Calculated properties

cubic BaCl₂, neutral chlorine self-interstitial, 24 atoms per supercell
functional: PBE+D3(BJ)
total spin magnetic moment of the cell: 1 μ_B
max. atomic spin moment ms: 0.489 μ_B

TiSiO4 (space group C2), N substituting for O (site 1 of 2), under +0.5% of biaxial strain in the (110) plane ({100} on the underlying cubic axes), 25% N
functional: PBE
total spin magnetic moment of the cell: 1 μ_B
max. atomic spin moment ms: 0.525 μ_B

half-Heusler ScNiSb, neutral scandium self-interstitial, 24 atoms per supercell
functional: LDA
remark: doubtful: the moment doesn't fit the electron count, so bands are partly filled on this k-mesh
total spin magnetic moment of the cell: 0.721 μ_B
max. atomic spin moment ms: 0.092 μ_B

tetragonal ordered HfGe₀.₅Si₀.₅O₄ (space group I4̄), neutral hafnium-site vacancy (site 1 of 2), 24 atoms per supercell
functional: PBE
total spin magnetic moment of the cell: 4 μ_B
max. atomic spin moment ms: 0.573 μ_B

NaLiTaNbO6 (space group R3), Mn substituting for Na, 1 in 4
functional: PBE
remark: doubtful: the moment doesn't fit the electron count, so bands are partly filled on this k-mesh
total spin magnetic moment of the cell: 5.249 μ_B
max. atomic spin moment ms: 4.055 μ_B

rhombohedral ScInAl₂O₆ (scandium indium aluminum oxide) (space group R3), germanium-for-aluminum substitution (site 1 of 2), 1 out of 8
functional: r²SCAN
remark: doubtful
total spin magnetic moment of the cell: 0.408 μ_B
max. atomic spin moment ms: 0.036 μ_B

tetragonal Bi₂O₂S (space group I4/mmm), nitrogen-for-oxygen substitution, 1 out of 10
functional: PBE
total spin magnetic moment of the cell: 0.991 μ_B
max. atomic spin moment ms: 0.221 μ_B

rhombohedral ordered Sc₀.₇₅Al₀.₂₅N (space group R3̄m), cadmium-for-aluminum substitution, 1 out of 4
functional: PBEsol
remark: doubtful
total spin magnetic moment of the cell: 0.001 μ_B
max. atomic spin moment ms: 0.000 μ_B

cubic Ba₂AlTaO₆ (barium aluminum tantalum oxide) (space group Fm3̄m), zinc-for-aluminum substitution, 1 out of 4
functional: PBEsol
remark: doubtful
total spin magnetic moment of the cell: 0.994 μ_B

W4S7Te (space group P3m1), Bi substituting for W (site 2 of 4), 8.33% Bi
functional: PBE+D3(BJ)
remark: doubtful
total spin magnetic moment of the cell: 0.182 μ_B
max. atomic spin moment ms: 0.043 μ_B

α-Si3N4 (space group P31c), neutral N vacancy (site 1 of 4), 28-atom cell
functional: PBEsol
total spin magnetic moment of the cell: 1 μ_B
max. atomic spin moment ms: 0.201 μ_B

PNbS4 (space group I-4), Mo substituting for Nb, 1 in 8
functional: PBEsol
remark: doubtful
total spin magnetic moment of the cell: 1 μ_B

LiAlBr4 (space group Cmmm), neutral Al vacancy, 48-atom cell
functional: revPBE
remark: doubtful: the moment doesn't fit the electron count, so bands are partly filled on this k-mesh
total spin magnetic moment of the cell: 2.685 μ_B
max. atomic spin moment ms: 0.276 μ_B

rhombohedral GaSc₃O₆ (gallium scandium oxide) (space group R3̄), neutral scandium-site vacancy (site 1 of 2), 40 atoms per supercell
functional: PBE
total spin magnetic moment of the cell: 3 μ_B
max. atomic spin moment ms: 0.250 μ_B

orthorhombic ordered AlP₀.₇₅As₀.₂₅ (space group Amm2), neutral aluminum antisite on the arsenic site, 32 atoms per supercell
functional: r2SCAN+D3(BJ)
remark: doubtful: the moment doesn't fit the electron count, so bands are partly filled on this k-mesh
total spin magnetic moment of the cell: 1.333 μ_B
max. atomic spin moment ms: 0.135 μ_B

K2PtCl4 (space group P4/mmm), neutral Pt vacancy, 28-atom cell
functional: LDA
total spin magnetic moment of the cell: 2 μ_B
max. atomic spin moment ms: 0.350 μ_B

BaSrCuO2Br (space group R3m), K substituting for Ba, 1 in 4
functional: LDA
remark: doubtful
total spin magnetic moment of the cell: 1 μ_B

LiMnF3 (space group R-3), Ni substituting for Li, 1 in 8
functional: PBEsol+U
total spin magnetic moment of the cell: 1.074 μ_B
max. atomic spin moment ms: 4.630 μ_B

monoclinic Ge₄N₄OS (space group Cm), neutral nitrogen-site vacancy (site 2 of 2), 30 atoms per supercell
functional: LDA
total spin magnetic moment of the cell: 1 μ_B
max. atomic spin moment ms: 0.109 μ_B

W2Mo2SeTe7 (space group P3m1), neutral Mo vacancy (site 2 of 2), 36-atom cell
functional: rev-vdW-DF2
remark: doubtful
total spin magnetic moment of the cell: 0.498 μ_B
max. atomic spin moment ms: 0.046 μ_B

Bi₂Te₃ (bismuth telluride), bromine-for-tellurium substitution (3-fold site) in a sheet, doped with 4.76% bromine
functional: PBEsol
remark: doubtful
total spin magnetic moment of the cell: 0.367 μ_B
max. atomic spin moment ms: 0.014 μ_B

orthorhombic GaSBr (space group Pmmn), tellurium-for-bromine substitution, 1 out of 8
functional: PBE+D3(BJ)
total spin magnetic moment of the cell: 1 μ_B
max. atomic spin moment ms: 0.338 μ_B

orthorhombic In₂Si₂₅C₂₇ (space group Imm2), middle dopant pair
functional: r²SCAN
remark: doubtful: the moment doesn't fit the electron count, so bands are partly filled on this k-mesh
total spin magnetic moment of the cell: 0.729 μ_B
max. atomic spin moment ms: 0.094 μ_B

trigonal ordered WS₀.₅Se₁.₅ (space group P3m1), bismuth-for-sulfur substitution, 1 out of 4
functional: PBE
remark: doubtful: the moment doesn't fit the electron count, so bands are partly filled on this k-mesh
total spin magnetic moment of the cell: 0.607 μ_B
max. atomic spin moment ms: 0.165 μ_B

orthorhombic InAl₂N₃ (indium aluminum nitride) (space group Cmc2₁), carbon-for-nitrogen substitution (3-fold site), doped with 5.56% carbon
functional: optB86b-vdW
total spin magnetic moment of the cell: 0.999 μ_B
max. atomic spin moment ms: 0.268 μ_B

orthorhombic ordered In₀.₅Al₀.₅N (space group Pmn2₁), neutral indium-site vacancy, 32 atoms per supercell
functional: LDA
total spin magnetic moment of the cell: 2.952 μ_B
max. atomic spin moment ms: 0.398 μ_B

SD-Li₂PNO₂, carbon-for-nitrogen substitution, doped with 12.5% carbon
functional: AM05
total spin magnetic moment of the cell: 1 μ_B
max. atomic spin moment ms: 0.653 μ_B

trigonal ordered Hf₀.₅Ti₀.₅S₂ (space group P3̄m1), antimony-for-hafnium substitution, doped with 25% antimony
functional: vdW-DF2
remark: doubtful: the moment doesn't fit the electron count, so bands are partly filled on this k-mesh
total spin magnetic moment of the cell: 0.553 μ_B
max. atomic spin moment ms: 0.079 μ_B

tetragonal ordered Hf₀.₅Zr₀.₅SiO₄ (space group I4̄m2), iron-for-silicon substitution (site 2 of 2), doped with 25% iron
functional: PBE+U
total spin magnetic moment of the cell: 4 μ_B
max. atomic spin moment ms: 3.632 μ_B

orthorhombic MnNbO₄ (manganese niobium oxide) (space group Cmmm), tungsten-for-niobium substitution, 1 out of 6
functional: PBE
remark: doubtful
total spin magnetic moment of the cell: 0.194 μ_B
max. atomic spin moment ms: 3.774 μ_B

CuAgGa2Se4 (space group I-4), Pd substituting for Cu, 1 in 4
functional: LDA
total spin magnetic moment of the cell: 0.990 μ_B
max. atomic spin moment ms: 0.434 μ_B

half-Heusler HfCoBi, ruthenium-for-cobalt substitution, 1 out of 8
functional: AM05
remark: doubtful
total spin magnetic moment of the cell: 0.000 μ_B
max. atomic spin moment ms: 0.000 μ_B